Within DFT (r2SCAN), Li3Rh6SiGe2 in Immm, orthorhombic is found to have an average distance d_avg from Si to the 8 nearest atoms of 2.494 angstrom.
Within DFT (r2SCAN), Sc2Zr2Si3GeAs4 in Fmm2 is found to have an average distance d_avg from Si to the 8 nearest atoms of 2.736 angstrom.